{"formula": "wurtzite GaN", "sg": "P63mc", "case": "Sc–H complex (Sc_{Ga}–H_{i}), charge -1, Cs symmetry", "xc": "HSE06 at r2SCAN's lattice", "average H–Ga bond length over 2 bonds to the defect H [Å]": 1.866}